clean InP(110) surface, reaction N (adatom) + P (top layer) → N (top layer) + P (adatom) (incorporation of an adatom), lateral cell area of 1.47 nm² / HSE06-D3(BJ)//r2SCAN+rVV10 (remark: not checked against measurements; includes a rearrangement of the surface) / energy of incorporation, negative when favorable: 0.41 eV
clean GaP(110) surface, reaction Al (adatom) + Ga (top layer) → Al (top layer) + Ga (adatom) (incorporation of an adatom), lateral cell area of 1.25 nm² / rev-vdW-DF2//r2SCAN+rVV10 (remark: not checked against measurements) / energy of incorporation, negative when favorable: -0.72 eV